{"formula": "trigonal Li2PdH", "sg": "P3m1, trigonal", "case": "face: (0 0 1)", "xc": "r2SCAN, with faces that a learned potential relaxed and DFT didn't", "formation energy of a 5 nm particle, from slabs that a learned potential relaxed and DFT didn't [eV per atom]": -0.266}
{"formula": "NaZn3AlS5", "sg": "Cmc21", "xc": "HSE06", "calculated band gap [eV]": 3.18}
{"formula": "BN: monolayer hexagonal BN with 2 B and 2 O added, and 1 N removed, structure e3e669", "xc": "PBEsol", "energy from the start [eV]": -0.34}
{"formula": "Si–O–Si(O) dimer terminated by HO on the left and OH on the right", "xc": "PBE", "strain and crowding energy [eV per dimer]": 0.22}
{"formula": "RaThN2", "sg": "R-3m", "xc": "r²SCAN", "net moment [μB per atom]": 0.00}
{"formula": "tetragonal Na2CdS2", "sg": "P-4m2, tetragonal", "xc": "r²SCAN", "calculated least direct gap [eV]": 1.91}
{"formula": "CaY2Cu3Si3", "sg": "P-6m2", "case": "(0001) surface", "xc": "r²SCAN", "surface energy [J/m²]": 1.17}
{"formula": "orthorhombic Mg4Rh3PtGa", "sg": "Amm2, orthorhombic", "xc": "r²SCAN", "volume [Å³ per atom]": 15.3}
{"formula": "tetragonal La2Si", "sg": "I4/mcm, tetragonal", "case": "(100) surface plane", "xc": "PBE", "remark": "perhaps lowered by a distortion", "surface energy [J/m²]": 0.86}
{"formula": "orthorhombic CaSnO3", "case": "H_i", "xc": "the study of a defect (r2SCAN, against HSE06's band edges)", "defect's formation energy in mid-gap, under the growth that favours it [eV]": 0.10}
{"formula": "tetragonal LuYO2Cl2", "sg": "P4mm, tetragonal", "xc": "r2SCAN+rVV10", "calculated band gap [eV]": 5.52}
{"formula": "HfO2: monoclinic HfO2 with 1 O and 1 H added, in charge state +1, structure a82e6a", "xc": "r²SCAN", "energy from the start [eV]": -0.42}